Calculated properties

crystal  space group  functional  result
Ca₃Ir(CN)₃  P6₃/m  DFT-HSE06  calculated bandgap 1.43 eV
PaN₂  C2/m  DFT-PBEsol  D_calc 11.09 g/cc
ZrPdAuIn  F-43m  DFT-r2SCAN  net magnetic moment μ 0.00 μB per atom
magnesium disulfate (MgS₂O₇)  Cm  DFT-HSE06  volume per atom 16.6 A^3/atom